DFT results

Cs3Y3PuO8 (R-3m); r2SCAN; E_form -3.02 eV atom⁻¹
In3NiY3Si2 (P-62m); r2SCAN; E_form -0.65 eV atom⁻¹